Task: estimate the rev-vdW-DF2//r²SCAN+rVV10 result for iodoethane adsorbed on amorphous SiO2 with 4.1 OH per nm² (1.45 nm² cell) (remark: not checked against measurements; one patch of a glass that a learned potential made; the slab has a lower form).
Answer: adsorption energy for molecular (undissociated) adsorption, negative if favourable -0.73 eV

Task: estimate the rev-vdW-DF2//r²SCAN+rVV10 result for tetrakis(dimethylamido)hafnium adsorbed on a full inhibitor layer of benzenethiol (bound by PhSH → C6H5* + S* + ½ H2; 1.9 per nm²), less one molecule per cell, on bare Ru(0001) (1.57 nm² cell) (remark: not checked against measurements).
Answer: adsorption energy for molecular (undissociated) adsorption, negative if favourable -1.33 eV

Task: estimate the rev-vdW-DF2//r²SCAN+rVV10 result for isopropanol adsorbed on clean W(110) (1.13 nm² cell) (remark: this method missed its lab check on desorption).
Answer: adsorption energy for molecular (undissociated) adsorption, negative if favourable -1.04 eV